Computed values

Q: What does transition-state theory on ωB97M-V//r2SCAN+rVV10 give for the reaction O-H* + Mo(cht)(CO)3 → O-Mo(CO)3(cht·H)* (Mo(cht)(CO)3 = tricarbonyl(cycloheptatriene)molybdenum) at a full inhibitor layer of (dimethylamino)trimethylsilane (bound by SiMe3(NMe2) + H* → SiC3H9* + C2H7N; 2.8 per nm²), less one molecule per cell, on amorphous SiO2 with 4.1 OH per nm² (1.45 nm² cell, gas at 10 Pa) (remark: not checked against measurements; from a constrained structure, not a true saddle; one patch of a glass that a learned potential made; the slab has a lower form; with estimated vibrations)?
A: The k_B T² d ln k/dT for the reaction from the adsorbed state at 250 °C is 1.43 eV, the base-10 logarithm of the unimolecular rate constant from the adsorbed state in s⁻¹ at 250 °C is -1.2, the log10 of the rate constant of the reverse reaction in s⁻¹ at 250 °C is 2.6 and the log₁₀ of the forward reaction rate per surface site (s⁻¹) at 250 °C, back reaction ignored is -8.2.